Calculated properties

NaMg23ON7F24 [No. 99]
functional: r²SCAN+rVV10
EST (hole): 1.28 eV
separation between the STH level and the top of the valence band: 2.65 eV

(100)-oriented Cs4MgCd5Te2S6 surface [No. 4]
functional: r²SCAN+rVV10
surface formation energy: 0.38 J m⁻²

Nb4Co3NiSn4 intermetallic [No. 215], (210) surface plane, spin-unpolarized
functional: DFT-r2SCAN
surface formation energy: 2.16 J m⁻²

Ni2SnSb (nickel tin antimonide) [No. 51]
functional: r²SCAN+rVV10
bulk elastic modulus: 133 GPa

Y2CoRu intermetallic [No. 225], (331) surface plane
functional: DFT-r2SCAN
E_vac − EF: 3.29 eV

(011)-oriented LiCuGaAlS4 surface [No. 17]
functional: r²SCAN+rVV10
surface formation energy: 0.75 J m⁻²

ZrPtB [P-3m1], (0001) surface
functional: DFT-r2SCAN
surface formation energy: 0.99 J m⁻²

Y4NiO7 (yttrium nickel oxide) [No. 12]
functional: DFT-r2SCAN
E_form: -3.34 eV per atom